{"compound": "Ti-for-Al substitution at the Σ5 (310)[001] STGB of θ-CuAl₂", "system": "substituting for Al 2.3 Å from the boundary plane, one solute atom per 0.91 nm²", "method": "r2SCAN", "remark": "not checked against measurements", "solute binding energy relative to a substitutional site in bulk CuAl₂, negative if bound [eV]": 0.01}